At the r²SCAN+rVV10 level, the ligand transfer F* + BBr3 → Br* + BFBr2, which hands Br to a top Li atom (originally bonded to 5 F) on LiF(100) (1.18 nm² cell) (remark: this method missed its lab check on barriers; a lower path may exist; a more strongly bound state lies off this path; the saddle may be that of another motion) shows an overall barrier including desorption (largest rise from any state to a later one) of 0.49 eV.
At the HSE06 at r²SCAN's lattice level, the barium-sulfur pair (Ba<sub>Hf</sub>–S<sub>O</sub>) in monoclinic hafnium(IV) oxide (charge +2, at a 3-fold site of O, C1 symmetry, atom: the defect's S, with 2 O, 3 Hf and 1 Ba as neighbours) shows a highest single-atom vibrational wavenumber with all other atoms frozen of 561 cm⁻¹.
At the hybrid DFT (HSE06) level, B on Mg's site next to a vacancy of O in MgO in Fm-3m (charge 0, spin 1/2, about Cs symmetry, nucleus: Mg with 5 O at 2.04 to 2.11 Å, 3.9 Å from the atom with the most spin) (remark: the isotropic part lacks core polarization) shows an A<sub>iso</sub>(²⁵Mg) of -25.7 MHz and a b(²⁵Mg) = (A∥ − a)/2 of -1.61 MHz.
According to ωB97X-D3(BJ), gaseous Mn(OH)(acac) (name: (acetylacetonato)(hydroxo)manganese) has an energy of zero-point vibrations of 3.414 eV.
According to rev-vdW-DF2, the reaction SiH4* → SiH3* + H* on Ru(0001) precovered with 3.1 Me-amd per nm² (1.59 nm² cell, Me-amd: N,N'-dimethylacetamidinate) (remark: not checked against measurements; an adsorbed state may be short-lived; it may split as it lands) has a ΔE<sub>rxn</sub> (species adsorbed separately) of -0.69 eV.
At the ωB97M(2)//PBE0-D3(BJ) level, the gas-phase reaction [IrCl(cod)]2 → 2 IrCl(cod) (cod: 1,5-cyclooctadiene) (remark: not checked against measurements) shows an enthalpy change of dissociation at 298 K of 290.0 kJ mol⁻¹.
At the hybrid DFT (HSE06) level, vanadium (V, which isn't a vacancy) on Zn's site in wurtzite ZnO in P63mc (in its lowest form at each charge) (remark: not checked against measurements) shows a lowest eigenvalue of the elastic dipole tensor in charge state +3, with the Fermi level at the VBM (positive for lattice expansion) of 11.2 eV, an intermediate principal value of the elastic dipole tensor (positive = expansive) for charge state +3, Fermi level at the VBM of 15.2 eV and a maximum principal elastic dipole, charge +3, E<sub>F</sub> − E<sub>VBM</sub> = 0 (positive for expansion) of 15.2 eV.
According to harmonic transition-state theory on RPBE//rev-vdW-DF2, the reaction CH3CH2OH* → CH2CH2OH* + H* on Rh(111) precovered with 3.0 PF3 per nm² (1.01 nm² cell) has a log10 k<sub>b</sub> (s⁻¹ per site, unit coverages) at 300 °C of 8.0.
According to PBEsol with a finer k-mesh on r²SCAN+rVV10 geometries, (111)-oriented polar orthorhombic ZrO<sub>2</sub> (space group Pca2_1) between short-circuited (0001)-oriented ruthenium electrodes (6 cation planes thick, hcp Ru strained to fit the film, abrupt single-domain model, polarization counted from cubic fluorite, with 1 O removed for each outermost cation at its top interface, polarized away from the top interface) (remark: not checked against measurements; includes any change in the interface's reconstruction) has an uncorrected reaction energy for oxygen loss from the stoichiometric interface, referred to O<sub>2</sub> at 0 K of 3.80 eV per O removed.
According to hybrid DFT (HSE06), As on N's site next to As on N's site in wurtzite GaN in P63mc (charge +1, spin 1/2, about Cs symmetry) has a total spin-up minus spin-down population of the As atoms of 0.54 electrons, a total spin-up minus spin-down population of the Ga atoms of 0.22 electrons and a total spin-up minus spin-down population of the N atoms of 0.24 electrons.
At the hybrid DFT (HSE06) level, the carbon-zirconium pair (C<sub>N</sub>–Zr<sub>Al</sub>) in aluminium nitride (AlN) (charge -1, spin 1/2, about Cs symmetry, nucleus: Al with 1 C at 1.91 Å and 3 N at 1.91 to 1.93 Å, 3.29 Å from the atom with the most spin) (remark: rough, as it's sensitive to the k-mesh; the isotropic part lacks core polarization) shows an a<sub>iso</sub>(²⁷Al) of 26.6 MHz and a b(²⁷Al) = (A<sub>∥</sub> − A<sub>iso</sub>)/2 of 1.84 MHz.
At the DD-PBE0 on HSE06 geometries level, Cd on Ga's site next to Mg on Ga's site in zinc-blende GaP in F-43m (charge -1, spin 1/2, about Cs symmetry, nucleus: P with 3 Ga at 2.33 to 2.35 Å and 1 Mg at 2.48 Å, 3.89 Å from the atom with the most spin) shows a ∫(ρ↑ − ρ↓) dV over the atom's Voronoi cell of 0.074 electrons.
At the RPBE//rev-vdW-DF2 level, the surface reaction cyclo[C(CH<sub>3</sub>)N(CH<sub>3</sub>)SiN(CH<sub>3</sub>)](ads) → SiN(C(CH<sub>3</sub>)(NCH<sub>3</sub>))(CH<sub>3</sub>)(ads) on Ni(111) shows an energy barrier for the surface reaction from the adsorbed initial state of 0.46 eV.
According to binary-encounter-Bethe (BEB) theory on G0W0 levels//ωB97X-D3(BJ), gaseous Zr(NH2)3 (name: triamidozirconium) (remark: not checked against measurements) has a total electron ionization (EI) cross-section maximum of 14.9 Å² and an energy of the electron-impact ionisation cross-section maximum of 70 eV.
At the PBEsol ΔSCF on HSE06 geometries level, an O atom (bonded to 3 Zr at 2.12 to 2.21 Å; 1.9 Å from the defect's centre; 3.3 Å into the amorphous ZrO2 from the interface) at an O vacancy (charge 0; 4.2 Å into the amorphous ZrO2 from the interface) in a stack of bilayer of a-ZrO<sub>2</sub> on top of a-Al<sub>2</sub>O<sub>3</sub> (remark: atoms' shifts narrowly missed their lab check; one small model of the interface; includes a wider rearrangement of the stack) shows a core-level shift (CLS) of O 1s from its mean binding energy inside the pristine (defect-free) amorphous ZrO<sub>2</sub> of -0.56 eV, an O 1s initial-state shift with respect to the average binding energy in the interior of the amorphous ZrO<sub>2</sub> without the defect of -0.34 eV and a screening contribution to the O 1s binding-energy shift with respect to the average inside the a-ZrO<sub>2</sub> without the defect of -0.22 eV.
At the optB86b-vdW on r²SCAN geometries level, a substitutional zinc impurity at the boron site in hexagonal hafnium diboride (HfB<sub>2</sub>) in P6/mmm (remark: not checked against measurements; may not be converged with the cell's size) shows a solution energy of Zn relative to bulk Zn and bulk B of 3.13 eV.